Pb2CGe in P63mc (+2.4% uniaxial strain along [1-100]) was studied in GGA-PBE, where its electronic DOS in a window of about ±0.2 eV centered on the Fermi energy equals 0.395 states/eV per atom, its ΔE vs. the undeformed cell equals 1.899 meV atom⁻¹ and its axial stress under uniaxial loading (tensile positive) equals 1.040 GPa.
cubic cadmium selenide in Fm-3m, No. 225 was studied in SCAN (remark: doubtful), where its electronic DOS in a window of about ±0.2 eV centered on the Fermi energy equals 0.085 states/eV per atom.
Within GGA-PBE, ScTaFe3Pt3 in P-4m2 (+2% biaxial strain in the (001) plane) is found to have an electronic DOS in a window of about ±0.2 eV centered on the Fermi energy of 0.649 states/eV per atom, a spin polarization P close to the Fermi level of -85.91 %, a highest spin moment of any atom of 2.232 μB, a ΔE vs. the undeformed cell of 8.736 meV atom⁻¹ and an average in-plane stress (σ_xx + σ_yy)/2 (tensile > 0) of 4.361 GPa.
Within r²SCAN, a two-dimensional (2D) nanosheet of SnTaSe4 is found to have an electronic DOS in a window of about ±0.2 eV centered on the Fermi energy of 0.376 states/eV per atom.
rhombohedral Fe2OS in R3m, No. 160 was studied in GGA-PBEsol (remark: doubtful), where its electronic DOS in a window of about ±0.2 eV centered on the Fermi energy equals 0.508 states/eV per atom.
Within GGA-PBE, cubic CuRuTaTi in F-43m, No. 216 (-2.4% (001) biaxial strain) is found to have an electronic DOS in a window of about ±0.2 eV centered on the Fermi energy of 0.829 states/eV per atom, an average band velocity magnitude at E_F of 2.454 10⁵ m/s, a ΔE vs. the undeformed cell of 1.862 meV atom⁻¹ and an average in-plane stress (σ_xx + σ_yy)/2 (tensile > 0) of -0.552 GPa.
Within DFT-LDA, tetragonal Pd3Pt3Fe2 in P4mm, No. 99 is found to have an electronic DOS in a window of about ±0.2 eV centered on the Fermi energy of 1.205 states/eV per atom, a spin polarization P close to the Fermi level of -40.85 % and a highest spin moment of any atom of 3.225 μB.
A sheet of SnCuO2 was studied in revPBE+D3(BJ) (remark: doubtful), where its electronic DOS in a window of about ±0.2 eV centered on the Fermi energy equals 0.252 states/eV per atom.
α′-Ag3In in Pm-3m (+1% uniaxial strain along [001]) was studied in GGA-PBE (remark: doubtful), where its electronic DOS in a window of about ±0.2 eV centered on the Fermi energy equals 0.312 states/eV per atom.
Within GGA-PBE, trigonal TiHfCN in P3m1, No. 156 (at the lattice parameters of HfZrCN) is found to have an electronic DOS in a window of about ±0.2 eV centered on the Fermi energy of 0.436 states/eV per atom and an average band velocity magnitude at E_F of 3.651 10⁵ m/s.
Within GGA-PBEsol, rhombohedral GaInNAs in R3m, No. 160 (-1% (11-20) biaxial strain) is found to have an electronic DOS in a window of about ±0.2 eV centered on the Fermi energy of 0.316 states/eV per atom.
MoP in P-6m2 (+3.38% shear strain between [1-100] and [11-20]) was studied in revPBE, where its electronic DOS in a window of about ±0.2 eV centered on the Fermi energy equals 0.414 states/eV per atom, its average band velocity magnitude at E_F equals 5.910 10⁵ m/s, its ΔE vs. the undeformed cell equals 5.455 meV atom⁻¹ and its shear stress component equals 3.483 GPa.
monoclinic Ni2GeSi in P2_1, No. 4 (+2% (001) biaxial strain) was studied in GGA-PBEsol, where its electronic DOS in a window of about ±0.2 eV centered on the Fermi energy equals 0.374 states/eV per atom, its ΔE vs. the undeformed cell equals 4.607 meV atom⁻¹ and its average in-plane stress (σ_xx + σ_yy)/2 (tensile > 0) equals 3.051 GPa.
Within DFT-LDA, trigonal NiCo2Ru3 in P-3m1, No. 164 (at the lattice parameters of Fe3Co2Ni) is found to have an electronic DOS in a window of about ±0.2 eV centered on the Fermi energy of 1.479 states/eV per atom and a highest spin moment of any atom of 0.000 μB.
Pt2GeSi in P21/m (-0.5% biaxial strain in the (001) plane) was studied in DFT-LDA, where its electronic DOS in a window of about ±0.2 eV centered on the Fermi energy equals 0.250 states/eV per atom.
orthorhombic WTa2CN2 in Amm2, No. 38 was studied in r²SCAN, where its electronic DOS in a window of about ±0.2 eV centered on the Fermi energy equals 0.044 states/eV per atom.
A two-dimensional (2D) nanosheet of MoWTe4 (+1.2% in-plane biaxial strain) was studied in GGA-PBEsol (remark: doubtful), where its electronic DOS in a window of about ±0.2 eV centered on the Fermi energy equals 0.177 states/eV per atom.
Within WC, L11 CuNi ([1-100] axis strained uniaxially by -2.4%) (remark: doubtful) is found to have an electronic DOS in a window of about ±0.2 eV centered on the Fermi energy of 0.798 states/eV per atom.
monoclinic CoPd4PtSi3 in Pm, No. 6 (shear strain of +4.5% between the [001] and [010] directions) was studied in WC, where its electronic DOS in a window of about ±0.2 eV centered on the Fermi energy equals 0.461 states/eV per atom, its spin polarization P close to the Fermi level equals -41.66 % and its highest spin moment of any atom equals 0.880 μB.
Within SCAN, AlB2-type VB2 in P6/mmm is found to have an electronic DOS in a window of about ±0.2 eV centered on the Fermi energy of 0.381 states/eV per atom and an average band velocity magnitude at E_F of 5.093 10⁵ m/s.
B31 nickel monosilicide was studied in GGA-PBEsol, where its electronic DOS in a window of about ±0.2 eV centered on the Fermi energy equals 0.264 states/eV per atom.
hexagonal PtSTe in P-6m2, No. 187 was studied in DFT-LDA, where its electronic DOS in a window of about ±0.2 eV centered on the Fermi energy equals 0.596 states/eV per atom.
Within GGA-PBE, rhombohedral FeMn3Ge4 in R3, No. 146 (pressure: 4 GPa) is found to have an electronic DOS in a window of about ±0.2 eV centered on the Fermi energy of 0.527 states/eV per atom, a spin polarization P close to the Fermi level of -50.70 % and a highest spin moment of any atom of 2.072 μB.
Within GGA-PBEsol, hexagonal Co6NbTa in P-6m2, No. 187 (+1.5% [11-20] uniaxial strain, lateral dimensions fixed) is found to have an electronic DOS in a window of about ±0.2 eV centered on the Fermi energy of 1.009 states/eV per atom.
tetragonal NiCo3Ru4 in P4/mmm, No. 123 (at the lattice parameters of Fe4Co3Ni) was studied in GGA-PBEsol, where its electronic DOS in a window of about ±0.2 eV centered on the Fermi energy equals 1.522 states/eV per atom, its spin polarization P close to the Fermi level equals -45.48 % and its highest spin moment of any atom equals 1.301 μB.
tetragonal PbYPS in P4/mmm, No. 123 (+1.2% (001) biaxial strain) was studied in GGA-PBE, where its electronic DOS in a window of about ±0.2 eV centered on the Fermi energy equals 0.068 states/eV per atom, its ΔE vs. the undeformed cell equals 3.805 meV atom⁻¹ and its average in-plane stress (σ_xx + σ_yy)/2 (tensile > 0) equals 2.106 GPa.
Within vdW-DF-cx, orthorhombic Ti2NbVSi4 in Pmmm, No. 47 (pressure: 2.5 GPa) is found to have an electronic DOS in a window of about ±0.2 eV centered on the Fermi energy of 0.613 states/eV per atom.
Within GGA-PBEsol, monoclinic Ti3HfSi2Ge2 in Pm, No. 6 is found to have an electronic DOS in a window of about ±0.2 eV centered on the Fermi energy of 0.297 states/eV per atom.
Within GGA-PBEsol, tetragonal SnAl3 in I4/mmm, No. 139 is found to have an electronic DOS in a window of about ±0.2 eV centered on the Fermi energy of 0.436 states/eV per atom.
Within GGA-PBEsol, fluorite-type copper dialuminide is found to have an electronic DOS in a window of about ±0.2 eV centered on the Fermi energy of 0.278 states/eV per atom and an average band velocity magnitude at E_F of 11.42 10⁵ m/s.
rhombohedral Ti3Hf3N4 in R32, No. 155 (pressure: 4 GPa) was studied in r²SCAN, where its electronic DOS in a window of about ±0.2 eV centered on the Fermi energy equals 0.386 states/eV per atom.
tetragonal VWSi in I4mm, No. 107 was studied in GGA-PBE, where its electronic DOS in a window of about ±0.2 eV centered on the Fermi energy equals 0.822 states/eV per atom and its average band velocity magnitude at E_F equals 3.647 10⁵ m/s.